DFT results

compound	space group	functional	net magnetic moment [μB per atom]
tetragonal Yb4Si2O7S3	I4_1/amd	r2SCAN meta-GGA	0.25
monoclinic Ti2K5S6	C2/c	r2SCAN+rVV10	0.08